First-principles data

ZrCu2P2 (space group Cmcm) | DFT (r2SCAN) | absorption of a small sphere in water (400 to 700 nm): 13 μm²/μm³ | absorption of a small sphere in water (700 to 1350 nm): 4.5 μm²/μm³
Hf3NiPt2GaAl2 (space group Amm2) | DFT (r2SCAN) | absorption of a small sphere in water (400 to 700 nm): 13 μm²/μm³ | absorption of a small sphere in water (700 to 1350 nm): 3.8 μm²/μm³